DFT results

Calculations on monoclinic Ca3CoC4 (C2/m) (biaxially strained by +1% in the (100) plane, cell otherwise fixed) with r2SCAN yield a DOS within ~0.2 eV of E_F of 0.304 states/eV per atom, a total energy per atom referenced to zero strain of 1.404 meV atom⁻¹ and an average in-plane stress (tensile positive) of 1.402 GPa. Calculations on orthorhombic W2TiCr3 (Amm2) with HSE06 yield a mean atomic volume of 13 Å³/atom.